crystal, space group, case, theory, remark, result
orthorhombic ordered Mg0.25Cd0.75Te, "Pmm2, No. 25", "Mn-on-Cd substitution (site 1 of 2), 1 in 12", DFT (r2SCAN), -, lattice parameter a 4.614 angstrom; b-axis length 9.222 angstrom; unit-cell parameter c 6.513 angstrom; average of the 4 shortest interatomic distances from the doping site 2.747 angstrom; lattice volume change on a per-atom basis -0.642 %
6H-SiC, P63mc, "Ru substituting for Si (site 2 of 3), 1 in 24", DFT (r2SCAN), -, lattice parameter a 3.089 angstrom; unit-cell parameter c 15.17 angstrom; average of the 4 shortest interatomic distances from the doping site 1.982 angstrom; lattice volume change on a per-atom basis 1.121 %
tetragonal Rb2WClBr5, "I4mm, No. 107", -, DFT (r2SCAN), -, lattice parameter a 7.435 angstrom; unit-cell parameter c 10.30 angstrom; theoretical density 4.606 g/cm3; average nearest-neighbor distance 2.750 angstrom; mean nearest-neighbor distance dNN(Br) 2.532 angstrom
orthorhombic YTaN2O, "Pmc21, No. 26", "Zr-on-Y substitution (next to 6 N and 2 O), 1 in 8", DFT (r2SCAN), -, lattice parameter a 7.855 angstrom; b-axis length 5.486 angstrom; unit-cell parameter c 5.665 angstrom; average of the 8 shortest interatomic distances from the doping site 2.434 angstrom; lattice volume change on a per-atom basis -0.883 %
B2 VRu, "Pm-3m, No. 221", "In-on-vanadium substitution, 25% In", DFT (r2SCAN), -, lattice parameter a 3.051 angstrom; average of the 8 shortest interatomic distances from the doping site 2.642 angstrom; lattice volume change on a per-atom basis 6.684 %
trigonal Hf3PtCu2Zn3, "P31m, No. 157", -, DFT (r2SCAN), -, lattice parameter a 6.842 angstrom; unit-cell parameter c 3.595 angstrom
HgP2, Cm, "Te substituting for P (site 2 of 2), 1 in 24", r2SCAN+D3(BJ), -, lattice parameter a 5.689 angstrom; b-axis length 3.285 angstrom; unit-cell parameter c 7.567 angstrom; average of the 3 shortest interatomic distances from the doping site 2.651 angstrom; lattice volume change on a per-atom basis 0.960 %
trigonal tantalum disilicide, "P3212, No. 153", "Ag-on-Ta substitution, 1 in 9", DFT (r2SCAN), -, lattice parameter a 4.763 angstrom; unit-cell parameter c 6.643 angstrom; average of the 10 shortest interatomic distances from the doping site 2.762 angstrom; lattice volume change on a per-atom basis 0.815 %
BaAgCuSe2, Cmme, -, hybrid DFT (HSE06), -, lattice parameter a 6.038 angstrom; b-axis length 14.19 angstrom; unit-cell parameter c 5.760 angstrom; theoretical density 6.281 g/cm3; average nearest-neighbor distance 2.604 angstrom; mean nearest-neighbor distance dNN(Se) 2.296 angstrom
Hf5TiC6, P-3m1, "V substituting for Hf (site 3 of 3), 1 in 20", DFT (r2SCAN), -, lattice parameter a 3.237 angstrom; unit-cell parameter c 15.82 angstrom; average of the 6 shortest interatomic distances from the doping site 2.227 angstrom; lattice volume change on a per-atom basis -1.220 %
trigonal Ba2H3Br, "P-3m1, No. 164", "Cl-on-Br substitution, 1 in 9", DFT (r2SCAN), -, lattice parameter a 4.454 angstrom; unit-cell parameter c 7.588 angstrom; average of the 14 shortest interatomic distances from the doping site 3.568 angstrom; lattice volume change on a per-atom basis -0.578 %
tetragonal TiTaC2, "I41/amd, No. 141", "Si-on-C substitution, 1 in 16", DFT (r2SCAN), -, lattice parameter a 4.448 angstrom; unit-cell parameter c 8.892 angstrom; average of the 6 shortest interatomic distances from the doping site 2.364 angstrom; lattice volume change on a per-atom basis 3.279 %
monoclinic YScO4, "Cm, No. 8", "Ti-on-Y substitution, 25% Ti", DFT (r2SCAN), -, lattice parameter a 6.568 angstrom; b-axis length 3.531 angstrom; unit-cell parameter c 5.908 angstrom; average of the 7 shortest interatomic distances from the doping site 2.063 angstrom; lattice volume change on a per-atom basis -3.511 %
triclinic La3Y2ScTe6, "P-1, No. 2", "S-on-Te substitution (next to 3 La, 1 Sc and 2 Y), 1 in 18", DFT (r2SCAN), -, lattice parameter a 4.397 angstrom; b-axis length 8.891 angstrom; unit-cell parameter c 9.935 angstrom; average of the 6 shortest interatomic distances from the doping site 2.795 angstrom; lattice volume change on a per-atom basis -1.311 %
monoclinic ordered PbSe0.4Te0.6, "C2/m, No. 12", "Li-on-Pb substitution (next to 6 Se), 1 in 15", DFT (r2SCAN), -, lattice parameter a 7.771 angstrom; b-axis length 4.478 angstrom; unit-cell parameter c 18.54 angstrom; average of the 6 shortest interatomic distances from the doping site 3.035 angstrom; lattice volume change on a per-atom basis -2.067 %
tetragonal germanium diselenide, "I-42d, No. 122", "Mo-on-Ge substitution, 1 in 10", hybrid DFT (HSE06), -, lattice parameter a 6.002 angstrom; unit-cell parameter c 9.667 angstrom; average of the 4 shortest interatomic distances from the doping site 2.357 angstrom; lattice volume change on a per-atom basis 1.244 %
orthorhombic ZnSnPSb, "I212121, No. 24", "O-on-P substitution, 1 in 8", DFT (r2SCAN), -, lattice parameter a 5.940 angstrom; b-axis length 5.957 angstrom; unit-cell parameter c 11.85 angstrom; average of the 4 shortest interatomic distances from the doping site 2.220 angstrom; lattice volume change on a per-atom basis -2.352 %
tetragonal Pd6NiSn, "P4/mmm, No. 123", -, DFT (r2SCAN), -, lattice parameter a 5.550 angstrom; unit-cell parameter c 3.899 angstrom; theoretical density 11.28 g/cm3; average nearest-neighbor distance 2.736 angstrom; mean separation ⟨d⟩ between palladium and its 12 closest neighbors 2.769 angstrom
monoclinic Ir2CuZn3, "P2/m, No. 10", -, DFT (r2SCAN), -, lattice parameter a 4.125 angstrom; b-axis length 3.100 angstrom; unit-cell parameter c 6.552 angstrom; theoretical density 13.45 g/cm3; average nearest-neighbor distance 2.553 angstrom; mean separation ⟨d⟩ between copper and its 14 closest neighbors 2.743 angstrom
Li3AlGa2O6, C2/m, -, DFT (r2SCAN), -, lattice parameter a 4.980 angstrom; b-axis length 8.628 angstrom; unit-cell parameter c 5.052 angstrom
hexagonal MnCo5Ge3, "P63/mcm, No. 193", -, DFT (r2SCAN), not the ground state, lattice parameter a 7.015 angstrom; unit-cell parameter c 5.008 angstrom
NbMoS2Se2, -, "As substituting for S (next to 1 Mo and 2 Nb) in a sheet, 1 in 12", DFT (r2SCAN), -, lattice parameter a 3.346 angstrom; b-axis length 5.812 angstrom; separation of the outermost nuclei along the surface normal 3.457 angstrom; average of the 3 shortest interatomic distances from the doping site 2.557 angstrom; change in the in-plane area per atom 0.037 %
CuIn, P63/mmc, -, DFT (r2SCAN), -, lattice parameter a 7.795 angstrom; unit-cell parameter c 4.224 angstrom
monoclinic SrZrAs2O8, "C2/m, No. 12", "Ge-on-As substitution, 1 in 6", hybrid DFT (HSE06), -, lattice parameter a 8.695 angstrom; b-axis length 5.609 angstrom; unit-cell parameter c 7.534 angstrom; average of the 4 shortest interatomic distances from the doping site 1.750 angstrom; lattice volume change on a per-atom basis 0.421 %
monoclinic ordered Sn0.125Ge0.5625Si0.3125, "Cm, No. 8", "Ga-on-Ge substitution (site 2 of 9), 1 in 27", DFT (r2SCAN), -, lattice parameter a 6.963 angstrom; b-axis length 4.020 angstrom; unit-cell parameter c 26.69 angstrom; average of the 4 shortest interatomic distances from the doping site 2.498 angstrom; lattice volume change on a per-atom basis -0.176 %
orthorhombic ordered AgCl0.5Br0.5, "Fmm2, No. 42", -, hybrid DFT (HSE06), -, lattice parameter a 11.77 angstrom; b-axis length 12.42 angstrom; unit-cell parameter c 7.191 angstrom; theoretical density 4.184 g/cm3; average nearest-neighbor distance 2.630 angstrom; minimum nearest-neighbour distance 2.586 angstrom
Cd5HgTe6, R3, -, DFT (r2SCAN), -, lattice parameter a 8.024 angstrom; unit-cell parameter c 22.80 angstrom
orthorhombic Co3PdNi4, "Pmm2, No. 25", "Mn-on-Co substitution (next to 6 Co, 2 Ni and 4 Pd), 1 in 12", DFT (r2SCAN), -, lattice parameter a 2.526 angstrom; b-axis length 3.510 angstrom; unit-cell parameter c 10.24 angstrom; average of the 12 shortest interatomic distances from the doping site 2.603 angstrom; lattice volume change on a per-atom basis 1.101 %
cubic ordered Mg0.75Zn0.25S, "P-43m, No. 215", "Se-on-S substitution, 1 in 16", DFT (r2SCAN), -, lattice parameter a 5.612 angstrom; average of the 4 shortest interatomic distances from the doping site 2.519 angstrom; lattice volume change on a per-atom basis 0.932 %
beta-cobalt aluminide, -, "Ni-on-Co substitution, 1 in 16", DFT (r2SCAN), -, lattice parameter a 2.826 angstrom; average of the 8 shortest interatomic distances from the doping site 2.460 angstrom; lattice volume change on a per-atom basis 0.320 %
tetragonal Mg4Pd5Bi, "P4/mmm, No. 123", -, DFT (r2SCAN), -, lattice parameter a 3.227 angstrom; unit-cell parameter c 16.16 angstrom; theoretical density 8.271 g/cm3; average nearest-neighbor distance 2.756 angstrom; minimum nearest-neighbour distance 2.702 angstrom
trigonal BaYCu2Ge2, "P-3m1, No. 164", -, DFT (r2SCAN), -, lattice parameter a 4.361 angstrom; unit-cell parameter c 8.084 angstrom